Calculated properties

crystal; space group; method; remark; magnetic moment [μB/atom]
cubic ZnTcSc2; #225; r2SCAN; -; 0.00
trigonal LaLiI2; #164; r2SCAN+rVV10; -; 0.00
CuZnSeBr; P3m1; r2SCAN; -; 0.00
monoclinic TlICl; #15; r2SCAN+rVV10; -; 0.00
orthorhombic LiI·H2O; #51; r2SCAN+rVV10; -; 0.00
KSnSbAs2; R3m; HSE06; -; 0.00
rock-salt cobalt(II) oxide; #225; r2SCAN+U; -; 0.00
tetragonal MgLa2Si2; #127; r2SCAN+rVV10; -; 0.00
trigonal Pb2Ge7Te9; #157; r2SCAN+rVV10; -; 0.00
tetragonal HgPbF4; #123; r2SCAN; -; 0.00
cubic NiBaH3; #221; r2SCAN; -; 0.00
LaIr4Sn3As9; R3; r2SCAN+rVV10; -; 0.00
cubic Al2Ga3Sc3O12; #230; PBEsol; -; 0.00
cubic IrBaNaH6; #216; r2SCAN; -; 0.00
hexagonal PtCaGe; #194; PBEsol; -; 0.00
cubic CoMg2H6; #225; PBEsol; -; 0.00
monoclinic BaC; #12; r2SCAN+rVV10; -; 0.00
BaBiI; P4/nmm; r2SCAN+rVV10; -; 0.00
triclinic CsSiPTe; #2; r2SCAN+rVV10; -; 0.00
rhombohedral Sr6Si2NH; #146; r2SCAN; the magnetic order is undecided; 0.00
Cs2Tl2V2O7; R-3m; r2SCAN; -; 0.00
tetragonal GaRaBO4; #82; r2SCAN; -; 0.00
orthorhombic technetium heptafluoride (TcF7); #41; r2SCAN+rVV10; -; 0.00
rhombohedral CuDyS2; #166; r2SCAN; 4f moments left out; 0.00